Formula  Symmetry  System  Method  Remark  Result  experiment
B3 BeS  -  -  optPBE-vdW  -  computed energy gap 3.33 eV  band gap = 5.5 eV
Cu5Ag2  C2/c  -  r2SCAN meta-GGA  -  density ρ 9.567 g cm⁻³; avg. NN distance rNN 2.566 angstrom; unit-cell parameter a 11.94 angstrom; unit-cell edge length b 4.557 angstrom; lattice parameter c 6.817 angstrom; β (conventional cell) 93.28 deg  -
RhNiCu2Al4  Amm2  -  HSE06 hybrid DFT  -  DOS within ~0.4 eV of EF 0.235 states/eV per atom  -
Al7PAs2Sb4  R3m  -  PET-OMAD-S (machine-learned potential)  -  lowest ω_opt(Γ) (< 0 if imaginary) 31.60 1/cm  -
Pd8Y3La3  R3  -  TASK  -  DOS within ~0.4 eV of EF 0.478 states/eV per atom  -
Fe9Ge  C2/m  -  MACE-MPA-0 (machine-learned potential)  -  lowest ω_opt(Γ) (< 0 if imaginary) 136.8 1/cm  -
Sc2SbTe  Pmmn  -  HSE06 hybrid DFT  -  enthalpy of formation -1.27 eV atom⁻¹  -
MoTaO5  P4/nmm  -  MACE-MPA-0 (machine-learned potential)  -  mean atomic volume 14.9 Å³/atom  -
Sc4SbS3  Pmm2  -  DFT (PBEsol)  -  lowest ω_opt(Γ) (< 0 if imaginary) 107.6 1/cm  -
Mo5CrTa6  Immm  -1.5% biaxial strain in the (010) plane  HSE06 hybrid DFT  -  computed energy gap 0.00 eV  -
VInBaF6  P3m1  spins 120° spiral  HSE06 hybrid DFT  -  largest atomic spin magnetic moment 1.858 μB; energy with respect to the calculation started from parallel spins 0.237 meV per V atom  -
SrSi2  P4332  -  r2SCAN meta-GGA  -  lowest ω_opt(Γ) (< 0 if imaginary) 66.50 1/cm  -
ScLuH2ClI3  P3m1  -  MACE-MPA-0+D3(BJ) (machine-learned potential)  -  mean atomic volume 22.2 Å³/atom  -
ZrNbSTe3  P3m1  -  r2SCAN+rVV10  -  K0 32 GPa  -
Sn4AuP2  C2/m  -  rev-vdW-DF2  -  DOS within ~0.2 eV of EF 0.329 states/eV per atom  -
Pd3CuIr4  Fmm2  -  PET-OMat-S (machine-learned potential)  without LO-TO splitting  ω_max(Γ) 247 1/cm  -